planar-constrained hexagonal h-ZnO with 33.3% of the cations replaced by Mg, -3% biaxial strain relative to the wurtzite phase's (0001) plane, one Zn32Mg16O48 SQS cell
functional: r²SCAN+rVV10
effective coordination number of Zn: 3.2
mean bond length of Zn: 1.878 Å
effective coordination number of Mg: 4.1
mean bond length of Mg: 1.941 Å
effective coordination number of O: 3.5
mean bond length of O: 1.897 Å